Simulation summary

formula  symmetry  system  theory  remark  result
Ga4P2AsSb  Amm2  +3% uniaxial strain along [100]  SevenNet-0 (machine-learned potential)  -  V/N 23.6 Å³ per atom
ordered Mg0.5Hg0.5Se  P3m1, No. 156  -  vdW-DF2  -  G_H 12.40 GPa; polycrystalline Young's modulus (Hill) 33.59 GPa; second-order elastic constant C11 55.74 GPa; second-order elastic constant C12 31.83 GPa; second-order elastic constant C13 25.67 GPa
Ti2CdPb  Pmmm, No. 47  (001) biaxial strain, ε = +0.75%  PET-OMAD-S (machine-learned potential)  -  V/N 19.1 Å³ per atom
CaCuHfO4  I4mm, No. 107  -  GGA-PBEsol  doubtful  density of states N(E) averaged over approximately E_F ± 0.2 eV 0.095 states/eV per atom
Sc2InYN4  P2/m, No. 10  -  PET-MAD-S 1.6 (machine-learned potential)  without LO-TO splitting  highest phonon wavenumber at q = 0 (without LO–TO splitting) 621 1/cm
hcp elemental iron  -  +3% [11-20] uniaxial strain, lateral dimensions fixed  r²SCAN  doubtful  density of states N(E) averaged over approximately E_F ± 0.2 eV 1.244 states/eV per atom; Fermi-surface average of v_F 3.567 10⁵ m/s
Ti6CN5  P2/m, No. 10  +2.4% (001) biaxial strain, out-of-plane dimension fixed  GGA-PBE  -  density of states N(E) averaged over approximately E_F ± 0.4 eV 0.402 states/eV per atom
CsNa2  P6_3/mmc, No. 194  -  r²SCAN  -  density of states N(E) averaged over approximately E_F ± 0.4 eV 0.560 states/eV per atom
zinc-blende aluminum monophosphide  -  +2.25% (001) biaxial strain, out-of-plane dimension fixed  GFN1-xTB (tight binding)  -  energy relative to the unstrained structure 9.745 meV per atom; average in-plane stress (tensile positive) 3.095 GPa
cubic dirubidium sulfide  -  -  GGA-PBEsol  -  theoretical band-gap energy 1.99 eV
HYO2  Pmn21  -  GGA-PBEsol  without LO-TO splitting  highest phonon wavenumber at q = 0 (without LO–TO splitting) 2683 1/cm
Au3Pd5Sn8  Pm, No. 6  -  MACE-MPA-0 (machine-learned potential)  -  lowest zone-center optical phonon frequency (negative if imaginary) 36.75 1/cm